At the r2SCAN meta-GGA level, MgRuPdIn in F-43m, cubic shows a lowest Γ-point phonon frequency excluding acoustic modes (imaginary reported as negative) of 158.3 cm⁻¹.

At the DFT (PBEsol) level, Sc4AgZn in P4/mmm shows a lowest Γ-point phonon frequency excluding acoustic modes (imaginary reported as negative) of 77.84 cm⁻¹, a ρph(300 K) in the ab plane of 92.65 μΩ-cm, a c-axis ρe-ph at 300 K of 142.0 μΩ-cm, an electron-phonon coupling parameter of 0.650 and an electronic MFP λe (T = 300 K) of 1.608 nm.

At the LDA+U level, O1-nickel dioxide in P-3m1, trigonal (+4.5% [11-20]/[0001] shear strain) (remark: doubtful: it relaxed to a cell whose proportions differ from the given one's by over 8%) shows a lowest Γ-point phonon frequency excluding acoustic modes (imaginary reported as negative) of 549.6 cm⁻¹.

According to HSE06 hybrid DFT, Ti5Ni3 in P4/mmm, tetragonal has a lowest Γ-point phonon frequency excluding acoustic modes (imaginary reported as negative) of 67.32 cm⁻¹.

At the r2SCAN meta-GGA level, Al4As3Sb in Pmm2 (+0.5% biaxial strain in the (001) plane) shows a lowest Γ-point phonon frequency excluding acoustic modes (imaginary reported as negative) of 74.34 cm⁻¹, a κl,avg (300 K) of 50.61 W/(m·K) and an average lattice thermal conductivity of the isotopically pure crystal at 300 K of 51.50 W/(m·K).

At the DFT (PBEsol) level, CaSn2Se3 in Immm, orthorhombic (+1.5% [001]/[010] shear strain) shows a lowest Γ-point phonon frequency excluding acoustic modes (imaginary reported as negative) of 57.67 cm⁻¹.

According to DFT (PBEsol), Sr2AlO3H in I4mm, tetragonal (+3% isotropic strain within the (110) plane) has a lowest Γ-point phonon frequency excluding acoustic modes (imaginary reported as negative) of 108.1 cm⁻¹, a mean high-frequency relative permittivity of 3.853 and an isotropically averaged refractive index n(λ → ∞) of 1.963.

According to r2SCAN meta-GGA, Ca3Al2As4 in C2/c (+1.2% biaxial strain in the (010) plane) has a lowest Γ-point phonon frequency excluding acoustic modes (imaginary reported as negative) of 59.54 cm⁻¹.